InGaZnO$_{4}$ in the R3m structure with 11.1% V occupancy of the In positions (dopant density 1.4×10²¹ cm⁻³), crystal with separate Ga and Zn layers, neutral dopants in a periodic supercell, undoped r2SCAN lattice parameters, C$_{s}$ site symmetry, without SOC by r²SCAN (remark: not checked against measurements; another form is close in energy, and other methods may prefer it; the relaxation didn't fully converge) => average position of the lowest minority-spin V d state in the conduction band above E$_{VBM}$ 3.75 eV, low-energy edge of the first minority-spin vanadium d level in the conduction band, referenced to the valence band top 3.66 eV, maximum energy of the lowest minority-spin V d-like conduction-band resonance above E$_{VBM}$ 3.84 eV, lowest minority-spin CB V d level occupation 0.0 %, V-projected weight of the lowest spin-minority V d state in the conduction band 70 %